Simulation summary

Ge(111), with one H on each top Ge atom, ordered monolayer of the alkene C12H7F17 (Ge-H* + R-CH=CH2 → Ge-CH2CH2R*, R = 1H,1H,2H,2H-perfluorodecyl) by BEEF-vdW on rev-vdW-DF2 geometries (remark: this kind of calculation missed its lab check) -> surface coverage that minimizes the energy per molecule (out of 2.41, 2.89 and 3.61) 2.89 molecules/nm²
clean copper (100) surface, ordered monolayer of C6H6O (R-OH → RO* + ½ H2, R = phenyl) by optB88-vdW on rev-vdW-DF2 geometries (remark: this kind of calculation missed its lab check) -> surface coverage that minimizes the energy per molecule (out of 3.94, 4.51 and 5.26) 3.94 molecules/nm²
clean cobalt (0001) surface, ordered monolayer of the phosphonic acid C18H39O3P (R-PO(OH)2 → RPO3* + H2, R = octadecyl) by rev-vdW-DF2 (remark: this kind of calculation missed its lab check) -> surface coverage that minimizes the energy per molecule (out of 3.17, 3.81 and 4.76) 4.76 molecules/nm²
hydroxylated monoclinic-phase ZrO<sub>2</sub> (-111), bridging OH density 4.5 per nm², ordered monolayer of the silanetriol C12H28O3Si (O-H* + R-Si(OH)3 → O-Si(OH)2R* + H2O, R = dodecyl) by optB88-vdW on rev-vdW-DF2 geometries (remark: this kind of calculation missed its lab check; the silanes aren't cross-linked; at one density or more, includes a rearrangement of the surface; at one density or more, protons moved, so the layer isn't quite the equation's product) -> grafting density that minimizes the energy per molecule (candidates 2.25 and 4.51) 2.25 molecules/nm²
bare rutile SnO2(110), ordered monolayer of the thiol C10H5F17S (R-SH → RS* + H*, R = 1H,1H,2H,2H-perfluorodecyl, H* on a surface anion) by BEEF-vdW on rev-vdW-DF2 geometries (remark: this kind of calculation missed its lab check; sensitive to the slab's thickness) -> surface coverage that minimizes the energy per molecule (out of 1.86, 2.33 and 3.11) 2.33 molecules/nm²
bare θ-TaN(0001), Ta termination, ordered monolayer of the thiol C10H5F17S (R-SH → RS* + ½ H2, R = 1H,1H,2H,2H-perfluorodecyl) by rev-vdW-DF2 (remark: this kind of calculation missed its lab check) -> surface coverage that minimizes the energy per molecule (out of 2.69, 3.36 and 3.84) 2.69 molecules/nm²
clean palladium (111) surface, ordered monolayer of the carboxylic acid C11H5F17O2 (R-COOH → RCOO* + ½ H2, R = 1H,1H,2H,2H-perfluorodecyl) by optB88-vdW on rev-vdW-DF2 geometries (remark: this kind of calculation missed its lab check; r2SCAN+rVV10's magnetism here may be an artefact; at one density or more, without spin, though the layer may be magnetic) -> surface coverage that minimizes the energy per molecule (out of 2.54, 3.05 and 3.81) 3.05 molecules/nm²
bare (100) surface of MgO, ordered monolayer of the phosphonic acid C4H11O3P (R-PO(OH)2 → RPO3H* + H*, R = butyl, H* on a surface anion) by rev-vdW-DF2 (remark: this kind of calculation missed its lab check; at one density or more, protons moved, so the layer isn't quite the equation's product; at one density or more, the molecules pull a cation off the surface, and may etch it) -> surface coverage that minimizes the energy per molecule (out of 3.25, 3.79 and 4.55) 4.55 molecules/nm²
bare W(110), ordered monolayer of C6H6O (R-OH → RO* + ½ H2, R = phenyl) by r2SCAN+rVV10 on rev-vdW-DF2 geometries (remark: this kind of calculation missed its lab check; at one density or more, a ring has leant over, and binds through its carbons) -> surface coverage that minimizes the energy per molecule (out of 3.54, 4.04 and 4.72) 4.04 molecules/nm²
uncovered (0001) surface of the hexagonal phase of La<sub>2</sub>O<sub>3</sub>, ordered monolayer of the phosphonic acid C6H7O3P (R-PO(OH)2 → RPO3H* + H*, R = phenyl, H* on a surface anion) by rev-vdW-DF2 (remark: this kind of calculation missed its lab check; at one density or more, protons moved, so the layer isn't quite the equation's product; at one density or more, includes a rearrangement of the surface) -> surface coverage that minimizes the energy per molecule (out of 2.99, 3.74 and 4.99) 2.99 molecules/nm²
clean ruthenium (0001) surface, ordered monolayer of the thiol C6H5F9S (R-SH → RS* + ½ H2, R = 1H,1H,2H,2H-perfluorohexyl) by r2SCAN+rVV10 on rev-vdW-DF2 geometries (remark: this kind of calculation missed its lab check) -> surface coverage that minimizes the energy per molecule (out of 2.27, 2.65 and 3.17) 2.65 molecules/nm²
bare β-Ga2O3(010), ordered monolayer of the carboxylic acid C13H26O2 (R-COOH → RCOO* + H*, R = dodecyl, H* on a surface anion) by optB88-vdW on rev-vdW-DF2 geometries (remark: this kind of calculation missed its lab check) -> surface coverage that minimizes the energy per molecule (out of 1.46, 2.91 and 4.37) 1.46 molecules/nm²
bare Ta(110), ordered monolayer of the amine C12H27N (R-NH2 → RNH2*, R = dodecyl) by optB88-vdW on rev-vdW-DF2 geometries (remark: this kind of calculation missed its lab check) -> surface coverage that minimizes the energy per molecule (out of 3.72, 4.35 and 5.21) 3.72 molecules/nm²
bare Rh(111), ordered monolayer of the alkyne C10H18 (R-C≡CH → RCC* + ½ H2, R = octyl) by optB88-vdW on rev-vdW-DF2 geometries (remark: this kind of calculation missed its lab check) -> surface coverage that minimizes the energy per molecule (out of 4.02, 4.6 and 5.36) 4.02 molecules/nm²
bare tetragonal W<sub>2</sub>N(001), of the β-Mo<sub>2</sub>N type, ordered monolayer of the amine C18H39N (R-NH2 → RNH2*, R = octadecyl) by rev-vdW-DF2 (remark: this kind of calculation missed its lab check) -> grafting density that minimizes the energy per molecule (candidates 3.64 and 5.46) 3.64 molecules/nm²
clean rhenium (0001) surface, ordered monolayer of the carboxylic acid C7H6O2 (R-COOH → RCOO* + ½ H2, R = phenyl) by r2SCAN+rVV10 on rev-vdW-DF2 geometries (remark: this kind of calculation missed its lab check; at one density or more, a ring has leant over, and binds through its carbons) -> surface coverage that minimizes the energy per molecule (out of 3.81, 4.36 and 5.08) 3.81 molecules/nm²